Computed values

When GeSi13 (space group R3m) (+1% biaxial strain in the (0001) plane) is calculated with Tersoff (force field), the energy difference ΔE with respect to the unstrained lattice is 2.638 meV per atom and the mean biaxial stress (tension positive) is 2.064 GPa.
When monoclinic ordered MgS$_{0.8}$Se$_{0.2}$ (space group Cm, monoclinic) is calculated with PBEsol, the volume per atom is 23.2 Å³/atom.
When orthorhombic PbPdS$_{2}$ (space group Imma, orthorhombic) is calculated with r²SCAN (remark: doubtful), the direction-averaged hole mass m$_{h}$ (harmonic mean) is 0.475 m0.
We ran LAK on orthorhombic BaCdSn$_{2}$ (space group Amm2, orthorhombic) and found that its DOS near E$_{F}$ (about ±0.2 eV) is 0.400 states/eV per atom and its average Fermi velocity is 6.497 10⁵ m/s.
We ran PET-MAD-S 1.6 (machine-learned potential) on ZrCuSi2 (space group P4/nmm) (-3% biaxial strain in the (001) plane) and found that its volume per atom is 15.0 Å³/atom.
When monoclinic ordered Al$_{2}$S$_{1.5}$Se$_{1.5}$ (space group P2/m, monoclinic) (+1.5% [100] uniaxial strain) is calculated with PBE+D3(BJ) (remark: doubtful), the direction-averaged hole mass m$_{h}$ (harmonic mean) is 0.571 m0.
When rhombohedral ordered MgS$_{0.25}$Se$_{0.25}$Te$_{0.5}$ (space group R3m, rhombohedral) is calculated with PBEsol, the volume per atom is 28.6 Å³/atom.
We ran HSEsol on orthorhombic MgMnTe$_{2}$ (space group Pmn2$_{1}$, orthorhombic) (remark: not the ground state) and found that its calculated bandgap is 2.28 eV.
We ran PBE on hexagonal CoCuSn$_{2}$ (space group P$\bar{6}$m2, hexagonal) and found that its volume per atom is 18.2 Å³/atom.
When CsCl-type CsI (space group Pm-3m) is calculated with B3LYP, the calculated bandgap is 5.08 eV. Experimentally, it has a band gap of 6.4 eV.
We ran PBE on a sheet of ZrS2 and found that its ionization potential is 6.46 eV.
When rhombohedral ordered Ge$_{0.75}$Si$_{0.25}$O$_{2}$ (space group R$\bar{3}$, rhombohedral) is calculated with PBE, the calculated E$_{g}$ (direct) is 1.580 eV.